Calculated properties

[r2SCAN+rVV10] freestanding ZrO2 membrane with (001) faces and 5 cation layers, derived from the centrosymmetric Pbcn polymorph, indexing cell: 5.0 × 5.6 × 5.2 Å, adsorbates: none (remark: not checked against measurements; the Pbcn crystal isn't quite a minimum): cation interlayer distance d_1,2, counted from the higher-vacuum-level face = 2.275 Å, cation interlayer distance d_2,3, counted from the higher-vacuum-level face = 2.757 Å, cation interlayer distance d_3,4, counted from the higher-vacuum-level face = 2.433 Å, cation interlayer distance d_4,5, counted from the higher-vacuum-level face = 2.644 Å
[r2SCAN+rVV10] unsupported (111) nanosheet comprising 2 cationic layers of orthorhombic Pca21-HfO2, after in-plane cell relaxation, using pre-relaxation areas, no surface passivation, c as polar axis, P+ and P− faces as cut (remark: not checked against measurements; the film left that phase as it relaxed, and what it became depends on the search): out-of-plane distance between metal-ion layers 1 and 2, numbered from the positively poled face = 3.269 Å
[r2SCAN+rVV10] unsupported 16-cation-layer Hf0.5Zr0.5O2 (100) slab cleaved from the tetragonal P42/nmc phase, indices in the a, b, c = 3.6, 3.6, 5.2 Å setting, Hf/Zr alternating plane by plane, adsorbate-free (remark: not checked against measurements): out-of-plane distance between metal-ion layers 1 and 2, numbered from each free surface and averaged over the two = 1.199 Å, out-of-plane distance between metal-ion layers 2 and 3, numbered from each free surface and averaged over the two = 2.386 Å, out-of-plane distance between metal-ion layers 3 and 4, numbered from each free surface and averaged over the two = 1.454 Å, out-of-plane distance between metal-ion layers 4 and 5, numbered from each free surface and averaged over the two = 2.064 Å, out-of-plane distance between metal-ion layers 5 and 6, numbered from each free surface and averaged over the two = 1.629 Å, out-of-plane distance between metal-ion layers 6 and 7, numbered from each free surface and averaged over the two = 1.909 Å